When YAu2Si2 in I4/mmm (r2SCAN structure) is calculated with r²SCAN + Boltzmann transport with a constant mean free path (remark: this method missed its lab check), the apparent Hall density at T = 295 K based on the magnitude of the average RH is 1.76 ×10²² cm⁻³ and the Hall mobility μH at 295 K per nanometer of mean free path is 2.06 cm2/V·s.

We ran HSE06 + Boltzmann transport with a constant mean free path on ZrIn2 in I41/amd (DFT-r2SCAN optimised crystal structure) (remark: the same calculation in r2SCAN missed its lab check) and found that its apparent Hall density at T = 295 K based on the magnitude of the average RH is 2.56 ×10²² cm⁻³ and its Hall mobility μH at 295 K per nanometer of mean free path is 0.975 cm2/V·s.

We ran r²SCAN + Boltzmann transport with a constant mean free path on B2 LaMg (DFT-r2SCAN optimised crystal structure) (remark: this method missed its lab check) and found that its apparent Hall density at T = 295 K based on the magnitude of the average RH is 6.91 ×10²² cm⁻³ and its Hall mobility μH at 295 K per nanometer of mean free path is 0.564 cm2/V·s.

When B32 LiGa (DFT-r2SCAN optimised crystal structure) is calculated with HSE06 + Boltzmann transport with a constant mean free path (remark: the same calculation in r2SCAN missed its lab check; may not be converged), the apparent Hall density at T = 295 K based on the magnitude of the average RH is 0.297 ×10²² cm⁻³ and the Hall mobility μH at 295 K per nanometer of mean free path is 2.48 cm2/V·s.

We ran PBEsol + Boltzmann transport with a constant mean free path on WAl12 in Im-3 (DFT-r2SCAN optimised crystal structure) (remark: the same calculation in r2SCAN missed its lab check) and found that its apparent Hall density at T = 295 K based on the magnitude of the average RH is 1.18 ×10²² cm⁻³ and its Hall mobility μH at 295 K per nanometer of mean free path is 2.37 cm2/V·s.

We ran HSE06 + Boltzmann transport with a constant mean free path on L12 ScGa3 (DFT-r2SCAN optimised crystal structure) (remark: the same calculation in r2SCAN missed its lab check) and found that its apparent Hall density at T = 295 K based on the magnitude of the average RH is 3.25 ×10²² cm⁻³ and its Hall mobility μH at 295 K per nanometer of mean free path is 2.07 cm2/V·s.

We ran PBEsol + Boltzmann transport with a constant mean free path on Hf2Pd in Fd-3m (r2SCAN structure) (remark: the same calculation in r2SCAN missed its lab check; it has a gap, or nearly one, in some functional, so may be no metal) and found that its apparent Hall density at T = 295 K based on the magnitude of the average RH is 1.15 ×10²² cm⁻³ and its Hall mobility μH at 295 K per nanometer of mean free path is 3.17 cm2/V·s.

When RhB in P63/mmc (DFT-r2SCAN optimised crystal structure) is calculated with r²SCAN with spin–orbit coupling + Boltzmann transport with a constant mean free path (remark: the same calculation in r2SCAN missed its lab check), the apparent Hall density at T = 295 K based on the magnitude of the average RH is 5.44 ×10²² cm⁻³ and the Hall mobility μH at 295 K per nanometer of mean free path is 0.626 cm2/V·s.

When KSn2 in P63/mmc (DFT-r2SCAN optimised crystal structure) is calculated with PBEsol + Boltzmann transport with a constant mean free path (remark: the same calculation in r2SCAN missed its lab check), the apparent Hall density at T = 295 K based on the magnitude of the average RH is 4.09 ×10²² cm⁻³ and the Hall mobility μH at 295 K per nanometer of mean free path is 0.886 cm2/V·s.

When Na2Li5Sn4 in R-3m (DFT-r2SCAN optimised crystal structure) is calculated with HSE06 + Boltzmann transport with a constant mean free path (remark: the same calculation in r2SCAN missed its lab check; so anisotropic that a polycrystal's value can lie far from the mean; numerically unsure, as it hardly conducts in one direction), the apparent Hall density at T = 295 K based on the magnitude of the average RH is 1.68 ×10²² cm⁻³.

We ran r²SCAN + Boltzmann transport with a constant mean free path on Ba2Mg17 in R-3m (DFT-r2SCAN optimised crystal structure) (remark: this method missed its lab check; the bands' parts of the mean Hall coefficient nearly cancel, so unequal scattering could change even its sign) and found that its apparent Hall density at T = 295 K based on the magnitude of the average RH is 1.38 ×10²² cm⁻³ and its Hall mobility μH at 295 K per nanometer of mean free path is 2.09 cm2/V·s.

We ran r²SCAN with spin–orbit coupling + Boltzmann transport with a constant mean free path on Ta3B2 in P4/mbm (DFT-r2SCAN optimised crystal structure) (remark: the same calculation in r2SCAN missed its lab check) and found that its apparent Hall density at T = 295 K based on the magnitude of the average RH is 2.57 ×10²² cm⁻³ and its Hall mobility μH at 295 K per nanometer of mean free path is 1.56 cm2/V·s.

When YNiGa2 in Cmcm (geometry optimized at the r²SCAN level, axis convention a < c < b) is calculated with LAK + Boltzmann transport with a constant mean free path (remark: the same calculation in r2SCAN missed its lab check; so anisotropic that a polycrystal's value can lie far from the mean), the apparent Hall density at T = 295 K based on the magnitude of the average RH is 2.56 ×10²² cm⁻³ and the Hall mobility μH at 295 K per nanometer of mean free path is 1.39 cm2/V·s.

We ran r²SCAN with spin–orbit coupling + Boltzmann transport with a constant mean free path on B2 YAl (DFT-r2SCAN optimised crystal structure) (remark: the same calculation in r2SCAN missed its lab check) and found that its apparent Hall density at T = 295 K based on the magnitude of the average RH is 1.44 ×10²² cm⁻³ and its Hall mobility μH at 295 K per nanometer of mean free path is 1.90 cm2/V·s.

We ran PBEsol + Boltzmann transport with a constant mean free path on LuNiC2 in Amm2 (crystal structure from r²SCAN, cell edges a, b, c in order of increasing length) (remark: the same calculation in r2SCAN missed its lab check; the lattice has imaginary phonons at 295 K in one or more functionals; so anisotropic that a polycrystal's value can lie far from the mean) and found that its apparent Hall density at T = 295 K based on the magnitude of the average RH is 1.01 ×10²² cm⁻³ and its Hall mobility μH at 295 K per nanometer of mean free path is 2.99 cm2/V·s.

We ran LAK + Boltzmann transport with a constant mean free path on Li9Al4 in C2/m (r2SCAN structure, axes b < c < a) (remark: the same calculation in r2SCAN missed its lab check) and found that its apparent Hall density at T = 295 K based on the magnitude of the average RH is 7.04 ×10²² cm⁻³ and its Hall mobility μH at 295 K per nanometer of mean free path is 0.411 cm2/V·s.

We ran HSE06 + Boltzmann transport with a constant mean free path on Hf2Pd2In in P4/mbm (DFT-r2SCAN optimised crystal structure) (remark: the same calculation in r2SCAN missed its lab check; so anisotropic that a polycrystal's value can lie far from the mean) and found that its apparent Hall density at T = 295 K based on the magnitude of the average RH is 2.16 ×10²² cm⁻³ and its Hall mobility μH at 295 K per nanometer of mean free path is 1.74 cm2/V·s.

We ran PBEsol + Boltzmann transport with a constant mean free path on Li2Si in R-3m (DFT-r2SCAN optimised crystal structure) (remark: the same calculation in r2SCAN missed its lab check; so anisotropic that a polycrystal's value can lie far from the mean) and found that its apparent Hall density at T = 295 K based on the magnitude of the average RH is 1.86 ×10²² cm⁻³ and its Hall mobility μH at 295 K per nanometer of mean free path is 1.46 cm2/V·s.

When Li2AuTl in F-43m (r2SCAN structure) is calculated with HSE06 + Boltzmann transport with a constant mean free path (remark: the same calculation in r2SCAN missed its lab check; the lattice has imaginary phonons at 295 K in one or more functionals), the apparent Hall density at T = 295 K based on the magnitude of the average RH is 10.2 ×10²² cm⁻³ and the Hall mobility μH at 295 K per nanometer of mean free path is 0.585 cm2/V·s.

When LuIrSn in P-62m (DFT-r2SCAN optimised crystal structure) is calculated with r²SCAN + Boltzmann transport with a constant mean free path (remark: this method missed its lab check; so anisotropic that a polycrystal's value can lie far from the mean), the apparent Hall density at T = 295 K based on the magnitude of the average RH is 1.47 ×10²² cm⁻³ and the Hall mobility μH at 295 K per nanometer of mean free path is 2.47 cm2/V·s.

We ran PBEsol + Boltzmann transport with a constant mean free path on L12-ordered CuAu3 (DFT-r2SCAN optimised crystal structure) (remark: the same calculation in r2SCAN missed its lab check) and found that its apparent Hall density at T = 295 K based on the magnitude of the average RH is 9.31 ×10²² cm⁻³ and its Hall mobility μH at 295 K per nanometer of mean free path is 0.626 cm2/V·s.

We ran r²SCAN with spin–orbit coupling + Boltzmann transport with a constant mean free path on Ta6Ga5 in P63/mmc (r2SCAN structure) (remark: the same calculation in r2SCAN missed its lab check) and found that its apparent Hall density at T = 295 K based on the magnitude of the average RH is 0.965 ×10²² cm⁻³ and its Hall mobility μH at 295 K per nanometer of mean free path is 2.83 cm2/V·s.

We ran PBEsol + Boltzmann transport with a constant mean free path on CaPdSn in Pnma (r2SCAN structure, axes b < a < c) (remark: the same calculation in r2SCAN missed its lab check) and found that its apparent Hall density at T = 295 K based on the magnitude of the average RH is 3.05 ×10²² cm⁻³ and its Hall mobility μH at 295 K per nanometer of mean free path is 1.05 cm2/V·s.

We ran HSE06 + Boltzmann transport with a constant mean free path on Mg4Rh7P6 in Im-3m (DFT-r2SCAN optimised crystal structure) (remark: the same calculation in r2SCAN missed its lab check) and found that its apparent Hall density at T = 295 K based on the magnitude of the average RH is 0.543 ×10²² cm⁻³ and its Hall mobility μH at 295 K per nanometer of mean free path is 3.67 cm2/V·s.